Computed values

- wurtzite aluminium nitride in P6_3mc, vacancy–Y defect pair (V_Al–Y_Al), charge 0, spin 3/2, about Cs symmetry, nucleus: Al with 4 N at 1.87 to 1.88 Å, 1.88 Å from the atom with the most spin, mean of 2 alike: r²SCAN on HSE06 geometries (remark: the isotropic part lacks core polarization) isotropic ²⁷Al hyperfine coupling a -9.55 MHz, axial ²⁷Al hyperfine coupling b (A∥ = a + 2b) 0.30 MHz